Computed values

Task: estimate the r²SCAN result for CoRh2O4 (space group Fd-3m) (+1% biaxial strain in the (001) plane).
Answer: calculated minimum direct band gap 1.007 eV

Task: estimate the PBEsol result for Pb3Zr2S7 (space group I4/mmm).
Answer: calculated minimum direct band gap 0.979 eV

Q: What does r2SCANh give for ScAlN2 (space group P4/mmm, No. 123) ((110) plane strained biaxially by +2%)?
A: The calculated minimum direct band gap is 1.849 eV.

Task: estimate the PBE result for In3GaO6 (space group R3, No. 146).
Answer: calculated minimum direct band gap 1.463 eV

Task: estimate the PBE result for Cd2SeTe (space group R3m, No. 160) ((0001) plane strained biaxially by -2%) (remark: doubtful: the gap is so narrow that the bands may be crossed or inverted).
Answer: calculated minimum direct band gap 0.107 eV

Q: What does PBE give for a 2D sheet of Hf2TiS3Se3?
A: The calculated minimum direct band gap is 0.743 eV.

Q: What does PBE give for magnesium orthosilicate (Mg2SiO4) (space group Fd-3m, No. 227) (sheared by +1.8% between the [001] and [110] axes)?
A: The calculated minimum direct band gap is 4.751 eV.
In the lab, unstrained Mg2SiO4 (forsterite, Pnma) shows a band gap of 7.8 eV.

Q: What does HSE06@PBE give for GeWO5 (space group I4mm) (at 8 GPa)?
A: The calculated minimum direct band gap is 4.257 eV.

Q: What does HSE06 give for CsK3Cl4 (space group Pm-3m, No. 221) ((001) plane strained biaxially by -1.6%)?
A: The calculated minimum direct band gap is 5.823 eV.

Task: estimate the PBEsol result for ZrHf3O8 (space group P2/m, No. 10).
Answer: calculated minimum direct band gap 3.638 eV

Task: estimate the PBEsol result for AgCu2I3 (space group I-4m2, No. 119).
Answer: calculated minimum direct band gap 1.018 eV

Task: estimate the LDA result for HfSi2C3 (space group P3m1).
Answer: calculated minimum direct band gap 0.465 eV